{"compound": "TiNb2Mo3N6", "space_group": "P3m1", "system": "+6.75% shear strain between [11-20] and [1-100]", "method": "PET-OMat-S (machine-learned potential)", "ΔE vs. the undeformed cell [meV/atom]": 22.08, "τ [GPa]": 10.23}
{"compound": "W2ZrC3", "space_group": "P-3m1", "method": "PET-MAD-S 1.6 (machine-learned potential)", "polycrystalline shear modulus in the Voigt-Reuss-Hill approximation [GPa]": 146.7, "VRH-averaged elastic modulus E [GPa]": 376.0, "elastic stiffness constant C11 [GPa]": 472.7, "elastic stiffness constant C12 [GPa]": 191.8, "elastic stiffness constant C13 [GPa]": 203.0, "elastic stiffness constant C33 [GPa]": 441.3}
{"compound": "WNb", "space_group": "Cmmm", "method": "r2SCAN meta-GGA", "transverse sound velocity vt of the polycrystalline aggregate [km/s]": 2.299, "Debye temperature from elastic constants [K]": 301.2}
{"compound": "ScCuO2", "space_group": "P4/mmm, No. 123", "method": "PBEsol+U", "average DOS within approximately ±0.2 eV of the Fermi level [states/eV per atom]": 0.267, "average Fermi velocity [10⁵ m/s]": 5.290}